AsHgNaO₄ (Cmcm, no. 63) / r²SCAN (remark: the crystal is unstable) / energy to give off O2 0.88 eV per molecule
ordered NiSn₀.₇₅Si₀.₂₅ (P2₁/m, no. 11) / r²SCAN / formation energy -0.19 eV/atom